Calculated properties

When a Ga atom (neighbours O at 1.82, 1.83 and 1.83 Å; nearest metal Ga at 2.61 Å; 4.83 Å from the defect) with the most spin in its sphere at an O vacancy holding one H (charge 0; as H on metal; the missing O was bonded to 3 Ga; nearest metals Ga at 1.7 Å, Ga at 1.8 Å, Ga at 2.4 Å, Ga at 3.0 Å and Ga at 3.2 Å) in amorphous-phase Ga2O3 is calculated with HSE06 on r2SCAN geometries (remark: not checked against measurements; a learned potential made the glass; this method's Ga and In couplings were 30 to 70% too small in two measured radicals; the isotropic part lacks core polarization; this form is never the stable one in HSE06), the Fermi contact term of the ⁶⁹Ga nucleus is 1143 MHz, the ⁶⁹Ga hyperfine tensor principal component with the smallest absolute value is 1076 MHz, the ⁶⁹Ga HFC tensor principal value of intermediate magnitude is 1077 MHz and the ⁶⁹Ga HFC tensor principal value of greatest magnitude is 1276 MHz.
We ran r2SCAN meta-GGA on a Ga atom (neighbours O at 1.84, 1.85, 1.85 and 1.86 Å; nearest metal Zn at 3.11 Å; 4.58 Å from the defect) at an O vacancy (charge +1; the missing O was bonded to 2 In, 1 Ga and 1 Zn; nearest metals Ga at 1.7 Å, Zn at 2.0 Å, In at 2.5 Å, In at 2.9 Å and Ga at 3.2 Å) in a-InGaZnO4 at a low density of 5.53 g/cm³ (remark: not checked against measurements; a learned potential made the glass; this method's Ga and In couplings were 30 to 70% too small in two measured radicals; the isotropic part lacks core polarization; this form is never the stable one in HSE06) and found that its Fermi contact term of the ⁶⁹Ga nucleus is 109 MHz, its ⁶⁹Ga hyperfine tensor principal component with the smallest absolute value is 103 MHz, its ⁶⁹Ga HFC tensor principal value of intermediate magnitude is 104 MHz and its ⁶⁹Ga HFC tensor principal value of greatest magnitude is 118 MHz.